{"compound": "Sc3C4", "space_group": "Cmcm, orthorhombic", "system": "spin-orbit: if heavy", "method": "DFT (r2SCAN)", "logarithmically averaged phonon energy ħω_log [meV]": 38.3, "product λ⟨ω²⟩ of EPC constant and mean square phonon frequency in r2SCAN, with any SOC correction [meV²]": 789}
{"compound": "Ti2Nb3B2", "space_group": "Pmmn", "method": "DFT-PBEsol", "logarithmically averaged phonon energy ħω_log [meV]": 17.8, "intrinsic London penetration depth [nm]": 54, "superconducting coherence length in the clean limit [nm]": 43, "superconducting gap anisotropy on the Fermi surface [%]": 63, "λ⟨ω²⟩ [meV²]": 425}
{"compound": "Sc4GeS3", "space_group": "R-3m, rhombohedral", "system": "spin-orbit: if heavy", "method": "DFT (r2SCAN)", "logarithmically averaged phonon energy ħω_log [meV]": 18.5, "defect-free London length λ_L calculated with r2SCAN, including the spin-orbit correction if any [nm]": 65, "ξ_clean (r²SCAN, incl. spin-orbit coupling correction, if any) [nm]": 318, "relative width of the superconducting gap distribution on the Fermi surface in r2SCAN, with any spin-orbit coupling correction [%]": 95, "product λ⟨ω²⟩ of EPC constant and mean square phonon frequency in r2SCAN, with any SOC correction [meV²]": 251}
{"compound": "Be4Si2C5", "space_group": "P-3m1, trigonal", "method": "DFT (r2SCAN)", "logarithmically averaged phonon energy ħω_log [meV]": 47.3, "clean-limit London penetration depth (r2SCAN) [nm]": 52, "intrinsic coherence length ξ_0 from r²SCAN [nm]": 53, "relative spread of the superconducting gap Δ_k across the Fermi surface in r2SCAN [%]": 30, "r2SCAN-calculated λ × mean-squared phonon energy [meV²]": 2187}
{"compound": "CuTi2BSe2", "space_group": "P3m1, trigonal", "system": "spin-orbit: if heavy", "method": "DFT (r2SCAN)", "logarithmically averaged phonon energy ħω_log [meV]": 24.7, "product λ⟨ω²⟩ of EPC constant and mean square phonon frequency in r2SCAN, with any SOC correction [meV²]": 407}
{"compound": "Tc9Ni", "space_group": "Amm2, orthorhombic", "method": "DFT-PBEsol", "logarithmically averaged phonon energy ħω_log [meV]": 19.4, "intrinsic London penetration depth [nm]": 57, "superconducting coherence length in the clean limit [nm]": 24, "superconducting gap anisotropy on the Fermi surface [%]": 29, "λ⟨ω²⟩ [meV²]": 372}
{"compound": "Ti2C", "space_group": "R-3m", "system": "spin-orbit: if heavy", "method": "DFT (r2SCAN)", "logarithmically averaged phonon energy ħω_log [meV]": 28.4, "defect-free London length λ_L calculated with r2SCAN, including the spin-orbit correction if any [nm]": 62, "ξ_clean (r²SCAN, incl. spin-orbit coupling correction, if any) [nm]": 680, "product λ⟨ω²⟩ of EPC constant and mean square phonon frequency in r2SCAN, with any SOC correction [meV²]": 578}
{"compound": "Sc2VMoC4", "space_group": "R-3m, rhombohedral", "method": "DFT-PBEsol", "logarithmically averaged phonon energy ħω_log [meV]": 28.0, "intrinsic London penetration depth [nm]": 88, "superconducting coherence length in the clean limit [nm]": 309, "superconducting gap anisotropy on the Fermi surface [%]": 171, "λ⟨ω²⟩ [meV²]": 936}